Simulation summary

Q: What does RPA@PBEsol//r2SCAN+rVV10 give for fluorinated m-HfO₂(1̄11) (18.3 F/nm²) with adsorbed SiCl₄ (coverage 0.76 per nm², intact) (remark: not checked against measurements; the surface is metastable, as it has a lower form)?
A: The energy of adsorption, negative when adsorption is favorable is -0.34 eV.

Task: estimate the RPA+rSE@PBEsol//r2SCAN+rVV10 result for fluorinated m-ZrO₂(1̄11) (18.0 F/nm²) with adsorbed H₂S (coverage 0.75 per nm², intact) (remark: not checked against measurements; the surface is metastable, as it has a lower form; a bond of the surface opens).
Answer: energy of adsorption, negative when adsorption is favorable -0.63 eV

Task: estimate the r2SCAN+rVV10 result for O2 adsorbed on bare TiN(100) (coverage 0.86 per nm², intact) (remark: this method missed its lab check).
Answer: energy of adsorption, negative when adsorption is favorable -3.21 eV

Q: What does rev-vdW-DF2 give for NH₂ adsorbate on the clean (0001) surface of titanium (coverage 0.84 per nm², intact) (remark: the same calculation in r2SCAN+rVV10 missed its lab check; the program warned about an electronic state; at best metastable, as a reacted form is lower in r2SCAN+rVV10)?
A: The energy of adsorption, negative when adsorption is favorable is -4.38 eV.

Task: estimate the RPBE//rev-vdW-DF2 result for SiO adsorbed on the (111) facet of CoSi₂ with Si as the terminating layer (remark: the same calculation in rev-vdW-DF2 missed its lab check).
Answer: Ead (negative = bound) -1.92 eV and formation energy relative to H₂O(g), SiH₄(g) and H₂(g) -0.57 eV

Task: estimate the ωB97M-V//r2SCAN+rVV10 result for C2H2 adsorbed on hydroxylated anatase TiO2(001), with 4.7 terminal OH per nm² (coverage 0.78 per nm², intact) (remark: not checked against measurements; the real surface's reconstruction is left out).
Answer: energy of adsorption, negative when adsorption is favorable -0.31 eV

Q: What does rev-vdW-DF2 give for Al(CH2CHCH2)Cl2 adsorbed on Al/Ir-terminated IrAl(110) (remark: this method missed its lab check)?
A: The Ead (negative = bound) is -2.89 eV and the formation energy relative to Al(s), CH₄(g), HCl(g) and H₂(g) is -1.64 eV.

Q: What does RPBE-D3//r2SCAN+rVV10 give for InMe3 adsorbed on α-cristobalite SiO2(101) with 2.4 OSiMe3 and 2.4 OH per nm² (coverage 0.61 per nm², intact) (remark: not checked against measurements; distant slab atoms move, so it may depend on the cell's size; one of several forms of this termination)?
A: The energy of adsorption, negative when adsorption is favorable is -0.41 eV.

Task: estimate the r2SCAN+rVV10 result for HBr adsorbed on Si(100)-(2×1), with one OH and one H on each dimer, and every OH on the same side of the row (coverage 0.85 per nm², intact) (remark: not checked against measurements; at best metastable, as a reacted form is lower in r2SCAN+rVV10).
Answer: energy of adsorption, negative when adsorption is favorable -0.51 eV

Q: What does r2SCAN+rVV10//rev-vdW-DF2 give for BHCl₂ adsorbed on the Cu(111) surface (remark: the same calculation in rev-vdW-DF2 missed its lab check)?
A: The Ead (negative = bound) is -1.06 eV and the formation energy relative to HCl(g), BH₃(g) and H₂(g) is -2.84 eV.

Task: estimate the r2SCAN+rVV10 result for CF₄ on H-terminated Si₀.₅Ge₀.₅(100)-(2×1), with one H per dimer atom (coverage 0.82 per nm², intact) (remark: not checked against measurements; one random arrangement of the alloy).
Answer: energy of adsorption, negative when adsorption is favorable -0.19 eV

Task: estimate the rev-vdW-DF2//r2SCAN+rVV10 result for Br₂ adsorbate on NH₂/NH-terminated β-Si₃N₄(0001) (6.0 NH₂ nm⁻², 6.0 NH nm⁻²) (coverage 0.67 per nm², intact) (remark: not checked against measurements).
Answer: energy of adsorption, negative when adsorption is favorable -0.84 eV

Task: estimate the RPBE result for NH₂ adsorbate on the clean (111) surface of aluminum (coverage 0.91 per nm², intact) (remark: the same calculation in r2SCAN+rVV10 missed its lab check).
Answer: energy of adsorption, negative when adsorption is favorable -2.72 eV

Q: What does RPBE//rev-vdW-DF2 give for Ru(tmm)(CO)3 adsorbed on Ru(10-15) (tmm: trimethylenemethane) (remark: the same calculation in rev-vdW-DF2 missed its lab check)?
A: The Ead (negative = bound) is -2.24 eV and the formation energy relative to Ru(s), CH₄(g), H₂O(g) and H₂(g) is 8.57 eV.

Q: What does HSE06-D3//r2SCAN+rVV10 give for the TMGa precursor adsorbed on a bare (110)-oriented InP substrate (coverage 0.68 per nm², intact) (remark: the same calculation in r2SCAN+rVV10 missed its lab check; at best metastable, as a reacted form is lower in r2SCAN+rVV10)?
A: The energy of adsorption, negative when adsorption is favorable is -1.36 eV.

Q: What does rev-vdW-DF2 give for SiH3F adsorbed on Si-terminated MnP-type RhSi(011) (axes b < a < c) (remark: this method missed its lab check; some starts fell apart, so it may be short-lived)?
A: The Ead (negative = bound) is -0.68 eV and the formation energy relative to HF(g), SiH₄(g) and H₂(g) is -1.78 eV.

Q: What does optB88-vdW//rev-vdW-DF2 give for cyclo[CH(CH3)CH2CH2CH2CH2] adsorbed on Si-terminated ZrSi2(021) (axes c < a < b) (remark: the same calculation in rev-vdW-DF2 missed its lab check)?
A: The Ead (negative = bound) is -0.61 eV and the ΔEf [CH₄(g)/H₂(g) reference] is 3.42 eV.

Task: estimate the r2SCAN+rVV10//rev-vdW-DF2 result for TiCl₃ on Si-terminated TiSi(210) (b < c < a setting) (remark: the same calculation in rev-vdW-DF2 missed its lab check).
Answer: Ead (negative = bound) -3.13 eV and formation energy E_f with respect to solid titanium and gaseous HCl and H₂ -6.17 eV

Task: estimate the r2SCAN+rVV10 result for atomic F adsorbed on GaN(0001), with OH on three in four of the top Ga atoms and H2O on the rest (coverage 0.95 per nm²) (remark: not checked against measurements; the slab has an unscreened polarization field; the surface is metastable, as it has a lower form; a bond of the surface opens).
Answer: energy of adsorption, negative when adsorption is favorable -1.99 eV and adsorption energy using one-half the total energy of free F₂ as the zero -1.13 eV

Q: What does ωB97M-V//r2SCAN+rVV10 give for ReO3Me adsorbed on hydroxylated α-Al2O3(0001), with 15.3 bridging OH per nm² (coverage 0.73 per nm², intact) (remark: not checked against measurements)?
A: The energy of adsorption, negative when adsorption is favorable is -0.94 eV.

Task: estimate the rev-vdW-DF2 result for CH₃Cl adsorbed on the N termination of epsilon-TaN(101̄1) (remark: this method missed its lab check).
Answer: Ead (negative = bound) -1.12 eV and formation energy relative to CH₄(g), HCl(g) and H₂(g) -0.28 eV

Task: estimate the r2SCAN+rVV10 result for RuCp2 adsorbed on hydroxylated bixbyite Y2O3(111), with 3.1 bridging OH per nm² (coverage 0.52 per nm², intact) (remark: not checked against measurements).
Answer: energy of adsorption, negative when adsorption is favorable -0.94 eV

Task: estimate the rev-vdW-DF2 result for CH₂CCH₂ adsorbed on the Ir(211) surface (remark: this method missed its lab check).
Answer: Ead (negative = bound) -3.01 eV and ΔEf [CH₄(g)/H₂(g) reference] 1.69 eV

Task: estimate the optB88-vdW//rev-vdW-DF2 result for SiHCl₃ adsorbed on the (111) facet of NiSi₂ with Si as the terminating layer (remark: the same calculation in rev-vdW-DF2 missed its lab check).
Answer: Ead (negative = bound) -0.50 eV and formation energy relative to HCl(g), SiH₄(g) and H₂(g) -3.00 eV

Q: What does RPA+rSE@PBEsol//r2SCAN+rVV10 give for TiCl₄ on 1L h-BN, free-standing (coverage 0.74 per nm², intact) (remark: not checked against measurements)?
A: The energy of adsorption, negative when adsorption is favorable is -0.40 eV.

Q: What does RPBE-D3//r2SCAN+rVV10 give for NF₃ adsorbed on monolayer MoS₂ (freestanding) (coverage 0.72 per nm², intact) (remark: not checked against measurements)?
A: The energy of adsorption, negative when adsorption is favorable is -0.11 eV.

Task: estimate the rev-vdW-DF2 result for CH₃NCH₂ adsorbed on the Ni(111) surface (remark: this method missed its lab check).
Answer: Ead (negative = bound) -1.33 eV and formation energy relative to CH₄(g), NH₃(g) and H₂(g) 1.77 eV

Task: estimate the r2SCAN+rVV10//rev-vdW-DF2 result for MoCl5 adsorbed on Mo(321) precovered with 10.8 O per nm² (1.11 nm² cell) (remark: the same calculation in rev-vdW-DF2 missed its lab check on clean surfaces; the layer rearranges into a higher form than its reference, and a lower one may exist; an adsorbed state may be short-lived; it may split as it lands).
Answer: Ead (negative = bound) -3.51 eV and ΔE_ads relative to the clean surface (positive = weaker adsorption) 4.12 eV

Task: estimate the rev-vdW-DF2 result for atomic chlorine adsorbed on rhodium (211) with chlorine preadsorbed at 3.7 atoms/nm² (1.07 nm² cell) (remark: this method missed its lab check on clean surfaces).
Answer: Ead (negative = bound) -3.35 eV and ΔE_ads relative to the clean surface (positive = weaker adsorption) 0.53 eV

Task: estimate the vdW-DF2 result for 1,2,4-triazole adsorbed on bare RuO2(110) (coverage 0.85 per nm², intact) (remark: the same calculation in r2SCAN+rVV10 missed its lab check).
Answer: energy of adsorption, negative when adsorption is favorable -1.83 eV

Task: estimate the r2SCAN+rVV10//rev-vdW-DF2 result for AlH(CH3)2 adsorbed on Al/Ni-terminated NiAl(110) precovered with 7.5 Cl per nm² (0.94 nm² cell) (remark: the same calculation in rev-vdW-DF2 missed its lab check on clean surfaces; the layer rearranges into a higher form than its reference, and a lower one may exist).
Answer: Ead (negative = bound) -1.99 eV and ΔE_ads relative to the clean surface (positive = weaker adsorption) 0.10 eV

Task: estimate the r2SCAN+rVV10//rev-vdW-DF2 result for Al/Co-terminated CoAl(110) with adsorbed AlCl₃ (remark: the same calculation in rev-vdW-DF2 missed its lab check; some starts fell apart, so it may be short-lived; the slab's lower magnetic state isn't used).
Answer: Ead (negative = bound) -2.07 eV and formation energy E_f with respect to solid aluminum and gaseous HCl and H₂ -5.19 eV